r²SCAN+rVV10 gives the band of the bend of OH bonded to Hf and Si (one mode per cell) at the reacting site before the step O-HfCl3* + N2H4 → O-HfCl2(NHNH2)* + HCl (earlier: HfCl4 binds at O-H and loses Cl as HCl) on α-cristobalite SiO2(101) with 4.9 single silanols per nm² (1.6 nm² cell) (remark: such values missed their lab check in r2SCAN+rVV10) a harmonic wavenumber of 1136 cm-1 and a harmonic wavenumber with D in place of H of 872 cm-1.
r2SCAN gives the In_Si–C_Si center in diamond cubic Si (Fd-3m, No. 227) (charge -1, C3v symmetry, local vibrational mode: the highest of 2, 2-fold degenerate) a harmonic wavenumber of 667 cm-1, a harmonic wavenumber (64-site cell, one k-point) of 664 cm-1 and a harmonic wavenumber (¹³C in place of ¹²C at the defect's C) of 646 cm-1.